Q: What does HISS give for substitutional N at the O site in a-InGaZnO with In:Ga:Zn = 5:1:3 (at an O site originally bonded to Zn at 1.99 Å, In at 2.05 Å, In at 2.09 Å, Fermi level at the conduction band minimum, against ½N2 and ½O2) (remark: a learned potential made the glass; not checked against measurements, and a related check on crystals missed; one site in one model)?
A: The formation energy (charge +1) is 6.42 eV and the formation energy (charge -1) is 4.52 eV.

Task: estimate the B3LYP-D4/C-PCM result for the fourth intermediate in the aqueous cleavage of the Si-O bond of Si(OSiH3)2(NH2)-OSiH3 (a cluster model of silicon oxynitride) by HF (3 further explicit waters, etchant at 1 mol/L, associative path; at this point: adduct).
Answer: Si-O distance (bond to the leaving group) 1.960 Å, Si-F distance (new bond) 1.690 Å and angle between the new bond and the bond to the leaving group 85 degrees

Task: estimate the ωB97M(2)//PBE0-D3(BJ) result for the gas-phase reaction Fe(C2H4)(CO)4 → Fe(CO)4 + C2H4 (remark: this method missed its lab check; far from the other functionals; a ground state's spin is unsure).
Answer: bond dissociation enthalpy at 298 K 220.6 kJ/mol

Task: estimate the r²SCAN+rVV10//rev-vdW-DF2 result for the elementary step CHCHCHCHC* + * → CCHCHCHC* + H* on Ru(10-15) (remark: not checked against measurements).
Answer: reaction energy (each species adsorbed separately) -0.76 eV

Q: What does HSE06 (partly with r²SCAN force constants) + T-matrix and Boltzmann transport give for the point defect Ta_In in bixbyite In2O3 (C2-symmetric In site, charge +2, no free-carrier scattering, 1e20 defects/cm³) (remark: the same calculation in r2SCAN missed its lab check on dopants that give free carriers; the defect's scattering is probably a little low)?
A: The reduction of the lattice thermal conductivity at 300 K is 9.8 % and the added thermal resistivity at 300 K is 8.5 m K/kW.

Task: estimate the r2SCAN meta-GGA result for an O atom (bonded to 2 In, 1 Ga and 1 Zn; to 1 In, 1 Ga and 1 Zn without the defect; 3.91 Å from the defect) at an O vacancy holding one H (charge +1; as H on metal; the missing O was bonded to 2 In and 2 Ga; nearest metals In at 2.0 Å, Ga at 2.3 Å, In at 2.3 Å, Ga at 2.4 Å and In at 2.9 Å) in a-InGaZnO (In:Ga:Zn = 3:2:1) (remark: such values missed their lab check; a learned potential made the glass).
Answer: quadrupole coupling C_Q of ¹⁷O 2.79 MHz and field-gradient asymmetry η 0.82

Q: What does ωB97M-V//ωB97X-D3(BJ) give for the reaction GaCl2(AsH3)(g) + e⁻ → GaCl(AsH3)⁺(g) + Cl(g) + 2e⁻ (remark: not checked against measurements)?
A: The thermochemical threshold energy at 0 K is 10.64 eV.

Task: estimate the optB88-vdW//r²SCAN+rVV10 result for the reaction Mo(CO)6 → Mo(CO)5* + CO at a full inhibitor layer of benzotriazole (bound by benzotriazole + OH* → C6H4N3* + H2O; 2.1 per nm²) on amorphous SiO2 with 4.1 OH per nm² (1.45 nm² cell) (remark: not checked against measurements; one patch of a glass that a learned potential made; the slab has a lower form).
Answer: transition-state energy (relative to the separated reactants) 0.50 eV, activation barrier (from the adsorbed state) 1.43 eV, shift of the transition-state energy by the inhibitor (inhibited less uninhibited surface, each at its best site) 0.36 eV, reaction energy (from the separated reactants to the adsorbed products) 0.08 eV and reaction energy (from the separated reactants to the separated products) 0.37 eV

Task: estimate the transition-state theory on RPBE with r²SCAN+rVV10's prefactor result for an individual Ru atom on an uncovered TiN(100) substrate (remark: the same calculation in r2SCAN+rVV10 missed its lab check on barriers; the program warned about an electronic state).
Answer: rate per path of hopping in the easiest direction (25 °C) 440000 s⁻¹, rate per path of hopping in the easiest direction (100 °C) 9.2e+06 s⁻¹, rate per path of hopping in the easiest direction (250 °C) 3e+08 s⁻¹ and rate per path of hopping in the easiest direction (400 °C) 2.1e+09 s⁻¹

Q: What does PBEsol ΔSCF on r²SCAN+rVV10 geometries give for a C atom (bonded to H, 2 C and Zr; one of 5 alike) of intact adsorbed ZrCp(NMe2)3 on Mo(110) surface with a 1/2 ML (2×1) oxygen overlayer in threefold sites (coverage 0.89 per nm²) (remark: its lab check passed, but had no case like this; at best metastable, as a reacted form is lower; a charge-transfer final state, so the main line may lie higher)?
A: The core-level C 1s binding energy (from the Fermi level, calibrated to one measured line) is 284.92 eV.

Task: estimate the rev-vdW-DF2 on r²SCAN+rVV10 geometries result for one H2 molecule on free-standing monolayer 1H-WSe2 with two Se vacancies, one in each face and as close as they can be (remark: r2SCAN+rVV10 missed its lab check on the few such cases measured; the gas bonds to the opening on its way, and may stay there; the molecule splits and forms again on the way; the molecule can also react with the sheet; partly strain, at r2SCAN+rVV10's lattice constant).
Answer: energy relative to the free gas (at the transition state for passing through) 1.06 eV and barrier to pass through the sheet from its physisorption well 1.15 eV

Q: What does HSE06 ΔSCF on r²SCAN+rVV10 geometries give for an F atom (in F2Si; bonded to Si; one of 2 alike) of reacted SiF2 (inserted into a surface Ge-Si bond) on (2×1)-reconstructed Si0.5Ge0.5(100) with each dimer atom capped by a single H (coverage 0.82 per nm²) (remark: its lab check passed, but had no case like this; one random arrangement of the alloy; other products may be lower)?
A: The core-level F 1s binding energy (from the vacuum level of the adsorbate-free surface, calibrated to one measured line) is 690.66 eV.

Task: estimate the RPBE//rev-vdW-DF2 result for scission of surface-bound CHC into surface-bound CH and a carbon adatom on Rh(111).
Answer: activation barrier from the adsorbed reactant 0.87 eV

Q: What does r2SCAN meta-GGA give for the point defect Nb_Ga in beta-Ga2O3 (on the 4i site with 6 O neighbours at a mean 2.00 Å) (remark: a lower state may be missing; the spin is unsure)?
A: The unpaired electrons (charge +2) is 0.0, the unpaired electrons (charge +1) is 1 and the local moment on the Nb atom (charge +1, in its PAW sphere) is 0.78 μB.

Task: estimate the DFT (PBEsol) result for Al–Ti co-doped polar o-phase Hf0.5Zr0.5O2 (Pca2_1) with Al on 12.5% and Ti on 6.25% of cation sites, compensated by vacancies on 3.12% of O sites (stress-free, one quasi-random Hf13Zr13Al4Ti2O62 cell) (remark: not checked against measurements; a more distorted form of the stress-free polar phase is lower).
Answer: mean optical permittivity 5.14

Task: estimate the rev-vdW-DF2 result for an antiparallel bilayer of GaSe-type AlS on H-MoTe2 sliding from AbA BaaB to AbA CbbC stacking (sites lettered from the bottom, anions in capitals, strained to a common lattice) (remark: not checked against measurements; sensitive to the choice of valence shells).
Answer: interlayer binding energy (in AbA BaaB stacking) 18.96 meV/Å², sliding barrier (out of AbA BaaB stacking) 20.63 meV per unit cell, sliding barrier per area (out of AbA BaaB stacking) 1.896 meV/Å², sliding barrier (out of AbA CbbC stacking) 6.49 meV per unit cell and peak interlayer shear stress (out of AbA BaaB stacking) 391 MPa

Task: estimate the detailed balance with unit sticking on r²SCAN+rVV10//rev-vdW-DF2 result for the Si-terminated HfSi(210) slab with HN(CH3)2 adsorbed (bulk axes b < c < a) (remark: the same calculation in rev-vdW-DF2 missed its lab check on binding energies).
Answer: log10 of the desorption rate constant in s⁻¹ (200 °C) 0.2, log10 of the desorption rate constant in s⁻¹ (300 °C) 3.0 and log10 of the desorption rate constant in s⁻¹ (400 °C) 5.0

Q: What does r²SCAN+rVV10//rev-vdW-DF2 give for Ti(N(CH3)2)2Cl2 + AlCl2 → Ti(N(CH3)2)2Cl + AlCl3 (all species adsorbed on Al3Ti(110), Al termination) (remark: the same calculation in rev-vdW-DF2 missed its lab check)?
A: The activation barrier from the separately adsorbed reactants is 0.41 eV.

Task: estimate the HSE06-D3//r²SCAN+rVV10 result for acetic acid on the clean AlN(10-10) surface (coverage 1.08 per nm², intact) (remark: not checked against measurements; at best metastable, as a reacted form is lower in r2SCAN+rVV10).
Answer: adsorption energy (negative if bound) -2.40 eV

Q: What does r²SCAN-D4/SMD//B3LYP-D4 give for the aqueous oxidation of the Si-Si bond of SiF-Si across the dimer of a nine-atom cage cut from Si(100) and capped with H (a cluster model of silicon) by peracetic acid (3 further explicit waters, etchant at 1 mol/L, multistep oxidation) (remark: this method missed its lab check)?
A: The Gibbs energy barrier at 25 °C (largest rise from the reactants or any minimum reached first) is 57.7 kJ/mol and the log10 of the Eyring rate per bond in s⁻¹ (25 °C, 1 mol/L of etchant) is 2.7.

Task: estimate the HSE06 hybrid DFT result for the point defect Mo_i in bixbyite Y2O3.
Answer: distance from the Mo atom to its nearest neighbour, O (charge +6) 1.90 Å, distance from the Mo atom to its nearest neighbour, O (charge +5) 1.87 Å, distance from the Mo atom to its nearest neighbour, O (charge +4) 2.00 Å, distance from the Mo atom to its nearest neighbour, O (charge +3) 2.12 Å, distance from the Mo atom to its nearest neighbour, O (charge +2) 2.17 Å and distance from the Mo atom to its nearest neighbour, O (charge +1) 2.25 Å

Q: What does ωB97M-V//PBE0-D3(BJ) give for the gas-phase reaction Nb(OMe)5 + H2O → Nb(OH)(OMe)4 + MeOH (remark: not checked against measurements; the saddle lies below the separated products; the reactants first form a complex; the barrier from the reactants' complex may be much higher)?
A: The activation enthalpy at 298 K (one step, from separated reactants) is -18.4 kJ/mol, the Gibbs energy of activation at 298 K and 1 bar (one step, from separated reactants) is 31 kJ/mol, the Gibbs energy of activation at 500 K and 1 bar (one step, from separated reactants) is 65 kJ/mol and the Gibbs energy of activation at 700 K and 1 bar (one step, from separated reactants) is 99 kJ/mol.

Task: estimate the harmonic transition-state theory on rev-vdW-DF2 result for the elementary step Al(C2H5)3* + ScCl3* → Al(C2H5)3Cl* + ScCl2* on Al/Sc-terminated Al3Sc(111) (remark: this method missed its lab check on barriers; the saddle is only one stage's, and another may be higher; DFT didn't follow the whole path).
Answer: log10 of the forward rate constant in s⁻¹ (200 °C, per site at unit coverages) -3.3, log10 of the forward rate constant in s⁻¹ (300 °C, per site at unit coverages) -0.6, log10 of the forward rate constant in s⁻¹ (400 °C, per site at unit coverages) 1.2 and log10 of the backward rate constant in s⁻¹ (300 °C, per site at unit coverages) 8.7

Task: estimate the r²SCAN ΔSCF on r²SCAN+rVV10 geometries result for a Cl atom (in Cl3MoO; bonded to Mo, and to Al of the surface; Cl-Mo 2.42 Å, Cl-surface Al 2.39 Å; one of 2 alike) of reacted MoOCl4 (split into Cl3MoO (on Al and Ni) and Cl (on Al and Ni)) on clean (110) surface of NiAl (coverage 1.08 per nm²) (remark: its lab check passed, but had no case like this; other products may be lower).
Answer: core-level Cl 2p3/2 binding energy (from the Fermi level, calibrated to one measured line) 198.93 eV

Task: estimate the RPBE on r²SCAN+rVV10 geometries result for Ir adatom on free-standing 1L 1H-MoSe2 with one V_Mo point defect (remark: not checked against measurements; leaving the opening costs more).
Answer: barrier to pass through the sheet from its deepest site 4.14 eV

Task: estimate the r²SCAN+rVV10//rev-vdW-DF2 result for HCN* → CN* + H* on the Si-terminated Mo5Si3(110) surface (remark: the same calculation in rev-vdW-DF2 missed its lab check; a much lower path may exist).
Answer: activation barrier from the adsorbed reactant 1.09 eV and energy of the transition state relative to the gas-phase reactant -0.68 eV

Task: estimate the PBEsol on rescaled r²SCAN geometries result for a free-standing 0.55 nm diameter [100] nanowire of TiSi2 (Cmcm) (6 atoms per repeat, as Ti2Si4) (remark: not checked against measurements).
Answer: excess energy over the bulk crystal (0 K) 1.488 eV/atom and excess energy per nominal surface area (0 K) 2.36 J/m²

Q: What does r²SCAN+rVV10 give for wurtzite GaN with Gd on 8.33% of the cation sites ((0001) film at -1% biaxial strain, one quasi-random Ga44Gd4N48 cell) (remark: this method missed its lab check)?
A: The optical permittivity perpendicular to c is 5.59 and the optical permittivity along c is 5.80.

Q: What does DD-PBE0 on HSE06 geometries give for the point defect F_i in InGaZnO4 (P2/m) (Ga and Zn ordered in rows, charge +2, spin 3/2, about Cs symmetry, nucleus: In with 6 O at 2.14 to 2.25 Å, 6.61 Å from the atom with the most spin, mean of 2 alike) (remark: the sign means little, as η is near 1)?
A: The quadrupole coupling eQVzz/h of ¹¹⁵In is 145 MHz.

Task: estimate the scalar-relativistic r²SCAN result for a two-atom system of uncharged He and I in free space (lowest electronic state found, spin-unrestricted).
Answer: net number of unpaired spins (0.35 Å apart) 1, net number of unpaired spins (0.4 Å apart) 1, net number of unpaired spins (0.45 Å apart) 1, net number of unpaired spins (0.5 Å apart) 1, net number of unpaired spins (0.6 Å apart) 1 and net number of unpaired spins (0.7 Å apart) 1

Q: What does r²SCAN+rVV10 give for an O atom (in C4H13N2OTi; bonded to H and Ti; accepting an H bond from O) of the adsorbed product of the step O-Ti(NMe2)3* + H2O → O-Ti(NMe2)2(OH)* + HNMe2 (earlier: Ti(NMe2)4 binds at O-H and loses NMe2 as HNMe2) on hydroxylated anatase TiO2(001), with 4.7 terminal OH per nm² (coverage 0.78 per nm²) (remark: the real surface's full reconstruction is left out; the product may have lower forms)?
A: The bond length O-H is 0.96 Å, the bond length O-Ti is 1.92 Å, the hydrogen-bond length from H to its acceptor (accepted from O) is 1.52 Å and the height above the adsorbate-free surface's top heavy atom is 1.5 Å.

Q: What does CCSD(T)//ωB97X-D3(BJ) give for F⁻ formation from gaseous IrOF3 by electron-induced ion-pair dissociation, leaving IrOF2⁺ (remark: not checked against measurements; some of this molecule's thresholds have a large triples correction)?
A: The thermochemical threshold energy at 0 K is 9.99 eV.